{"compound": "sodium iodate (NaIO₃)", "space_group": "Pnma", "system": "(100) facet, 6.4 Å thin film", "method": "DFT-HSE06", "ionization potential (IP) [eV]": 7.91}
{"compound": "CdInSbSe", "system": "(11-20) film, about 9 Å thick (on the ordered crystal's own axes)", "method": "DFT (LDA)", "ionization potential (IP) [eV]": 5.20}
{"compound": "IrCdRbCl₆ (112̄0) surface", "space_group": "P312", "system": "13.0 Å thin film", "method": "DFT-PBEsol", "ionization potential (IP) [eV]": 6.11}
{"compound": "CaLaAgSe3", "space_group": "P21/m", "system": "(001) surface, 17.9 Å film", "method": "N12-SX", "ionization potential (IP) [eV]": 5.26}
{"compound": "PdCrO4", "space_group": "I41md", "system": "(110) surface, 6.7 Å film", "method": "r2SCAN+rVV10", "ionization potential (IP) [eV]": 6.56}
{"compound": "La₂MgO₄ (110) surface", "space_group": "Cmce", "system": "12.5 Å thin film", "method": "DFT-PBEsol", "ionization potential (IP) [eV]": 4.74}
{"compound": "SnAlBaH (112̄0) surface", "space_group": "P3m1", "system": "9.1 Å thin film", "method": "mTASK", "ionization potential (IP) [eV]": 3.61}
{"compound": "ordered Hf₀.₅Ti₀.₅S₂", "space_group": "C2/m", "system": "nanosheet, N = 2 layers", "method": "SCAN+rVV10", "ionization potential (IP) [eV]": 6.38}